Calculated properties

| Crystal | Space group | Case | Method | Remark | Result |
|---|---|---|---|---|---|
| monoclinic ordered In0.5Ga0.5P0.25As0.75 | Pm, #6 | Sn_As (site 6 of 6), 1/12 substitution | PBEsol | - | substitution energy E_sub 1.3 eV |
| tetragonal MoTi2 | I4/mmm, #139 | Hf_Ti, 1/18 substitution | MACE-MPA-0 (machine-learned potential) | - | substitution energy E_sub 0.1 eV |
| RaSr2S3 | P-3m1 | neutral Ra vacancy, 24-atom cell | LDA | doubtful: the moment doesn't fit the electron count, so bands are partly filled on this k-mesh | net spin magnetic moment per cell 1.564 μB; largest local magnetic moment (spin contribution) 0.161 μB |
| trigonal ordered In0.75Ga0.25P0.25As0.75(11-20) surface | P3m1, #156 | 10.5 Å thin film | r²SCAN+D4 | - | ionization potential (IP) 5.3 eV |
| SrAuIn | Pnma | - | PBEsol | - | cell volume per atom 25 Å3/atom |
| Pt5Al3 | Pbam | Ni substituting for Pt (next to 5 Al and 7 Pt), 1 in 20 | r2SCAN | - | density of electronic states g(E) within roughly 0.4 eV on either side of the Fermi level 0.288 states/eV per atom |
| NaAg2Cl3 | I4/mmm | - | r²SCAN+rVV10 | - | cell volume per atom 21 Å3/atom |
| Ti3FeCoIr | I4/mmm | - | r2SCAN | - | formation energy -0.6 eV/atom |